crystal; space group; system; functional; remark; result; expt.
1T-NbTe2; P-3m1; -; r2SCAN+rVV10; -; energy cost of exfoliation per unit area (ΔE_exf) 24.26 meV Å⁻²; -
orthorhombic ordered In0.5Al0.5O; Pna21; -; HSE; -; computed Eg 1.55 eV; -
trigonal SmCuZnAs2; P3m1; -; r²SCAN; -; bulk modulus B0 85 GPa; -
chalcopyrite CuAlS2; I-42d; -; r2SCAN+rVV10; -; enthalpy of formation -0.97 eV per atom; -
Ba4VN4; P-1; -; r²SCAN; -; high-frequency dielectric constant ε∞ (r2SCAN) 11.94; -
tetragonal Ta5Mo4; I4/mmm; -; r²SCAN; -; "density 14.13 g/cm3; ΔE vs. competing phases 21 meV/atom; cohesion energy 7.09 eV per atom; DOS(EF) 0.64 per eV per atom"; -
cubic Nb(100); Im-3m; -; r²SCAN; -; surface energy γ 2.43 J/m²; Nb (Im-3m): mean surface energy = 2.1 J/m² (high temperature, printed temperature unit doubtful)
orthorhombic Mg3RhSn; Cmcm; -; GGA-PBEsol; -; magnetic moment per atom 0.00 μB/atom; -
monoclinic RbAu(SeO4)2; C2/m; -; HSE; -; computed Eg 3.12 eV; -
monoclinic Nb2Ir2GeSi(22-1); P21/c; -; r²SCAN; -; workfunction 4.68 eV; -
orthorhombic Ba3LaMn2O8; Amm2; -; r²SCAN; -; "density 6.46 g/cm3; ΔE vs. competing phases 14 meV/atom; cohesion energy 5.63 eV per atom; DOS(EF) 0.04 per eV per atom"; -
luzonite-type In0.25Ga0.75As; -; -; HSE06 with spin-orbit coupling where it matters, at 300 K; -; m*_DOS,h (HSE06) 0.65 mₑ; -
Th2SiCl2; P-3m1; -; r2SCAN+D4; -; enthalpy of formation -1.66 eV per atom; -
rhombohedral Sm3ScO6; R-3; -; HSE; 4f levels left out; computed Eg 5.89 eV; -
tetragonal Be7CdSn8Sb16; I-4; -; HSEsol; -; enthalpy of formation -0.03 eV per atom; -
MgCdSeS; Pmn21; -; HSE; -; V/N 25.7 Å³/atom; -
CuGa5Te8; C2; -; r2SCAN+rVV10; -; bulk modulus B0 38 GPa; -
Tb2SBr2; R-3m; (0001) surface; r2SCAN+D4; -; workfunction 3.75 eV; -
rhombohedral Ni5O8; R-3m; -; r2SCAN+U+rVV10; -; "density 5.32 g/cm3; ΔE vs. competing phases 73 meV/atom"; -
monoclinic NdSe2; P21/c; -; r²SCAN; 4f moments left out; magnetic moment per atom 0.00 μB/atom; -
black dioptase (CuSiO3); R-3; -; r2SCAN+U+rVV10; -; bulk modulus B0 89 GPa; -
tetragonal (XeF2)8(PF5)(IF5)7(100); I4; -; r2SCAN+rVV10; -; surface energy γ 0.21 J/m²; -
Zn(IO3)2; P21; -; HSE; -; "HSE06 Fermi surface complexity factor for electrons 2.4; me* (HSE06, lightest direction) 1.53 mₑ; HSE06 electron effective mass along the heaviest direction 3.11 mₑ; minimum same-k energy spacing from the lowest conduction band to the next near the conduction band minimum in HSE06 0.10 eV; assured electron Fermi-surface complexity factor Nv*K* at the HSE06 level 1.5; assured HSE06 electron DOS effective mass 2.69 mₑ"; -
tetragonal Ag8Mg16InGa7Te32; I-42m; -; HSEsol; -; V/N 31.6 Å³/atom; -